First-principles data

1. ditantalum carbide (Ta₂C) (P-31m, no. 162), (10-10) facet, 12.4-Å-thick slab: HSE06 calculated band gap 0.00 eV [expt.: bulk Ta2C (hexagonal L'3 type, P63/mmc): band gap 0 eV (a metal, no gap)]
2. CaMg₁₄Hf (P4/mmm, no. 123), neutral missing Mg atom (site 4 of 5), 32-site supercell: HSE06 density of states within about 0.4 eV of the Fermi level 0.492 states/eV per atom
3. Be2HgZnS4 (Cm), (010) surface, 9.2 Å film: HSE06 electron affinity 3.33 eV
4. Cu8Li5Zn (C2/m): PET-MAD-S 1.6 (machine-learned potential) shear modulus (Hill average) 29.98 GPa, Young's modulus (Hill average) 79.72 GPa, highest zone-centre vibration of the computed cell 502.1 cm⁻¹, energy of mixing from Cu4Zn3 and Cu4Li3 in the Immm structure -26.36 meV/atom, Poisson's ratio (Hill average) 0.330, longitudinal speed of sound in a polycrystal 4.436 km/s
5. Nb12AlSi5C6 (P-62m): MACE-MPA-0 (machine-learned potential) energy of formation -0.57 eV per atom
6. YbOs2Si2 (I4/mmm): r2SCAN density of states within about 0.4 eV of the Fermi level 0.422 states/eV per atom
7. Ti5Co2 (P-1): MS-B86bl density of states within about 0.4 eV of the Fermi level 0.943 states/eV per atom
8. Li₃AlGa₂O₆(010) surface (Cm, no. 8), 13.8-Å-thick slab: v2-sregTM ionization potential 6.01 eV
9. BaIr₂GaSn(100) surface (P4/nmm, no. 129), 8.9-Å-thick slab: vdW-DF3-opt1 work function 3.65 eV
10. Mg8N4H3F (R-3m): PBEsol energy of formation -0.85 eV per atom
11. K2NaIrH6 (Fm-3m): SevenNet-l3i5 (machine-learned potential) shear modulus (Hill average) 17.10 GPa, Young's modulus (Hill average) 44.04 GPa, elastic constant C11 57.36 GPa, elastic constant C12 23.20 GPa, elastic constant C44 17.11 GPa, Poisson's ratio (Hill average) 0.288
12. Ta₃W₃Mo(11-20) surface (R3m, no. 160), 11.3-Å-thick slab: EAM (force field) surface energy 2.29 J/m²
13. Ag2Cu3 (R-3m), (10-11) surface, 4.7 Å film: r2SCAN surface energy 1.24 J/m²
14. SrRh2Ga2 (I4/mmm): PBEsol lowest optical phonon at the zone centre (negative if imaginary) 108.2 cm⁻¹
15. Mo₃VS₆Se₂ (P-6m2, no. 187): r2SCAN+rVV10 largest spin moment on one atom 1.027 μB
16. HfZrTi2Se8 (C2/m), sheet, 1 layer: r2SCAN+D3(BJ) cleavage energy 0.39 J/m²